{"formula": "Cd₂HfSnO₆", "sg": "C2/m", "xc": "LAK", "remark": "doubtful: it includes the strain energy of another functional's geometry", "ΔE_f [eV atom⁻¹]": -2.3}
{"formula": "WSeTe", "sg": "R3m", "xc": "SevenNet-0+D3(BJ) (machine-learned potential)", "ΔE_f [eV atom⁻¹]": -0.4}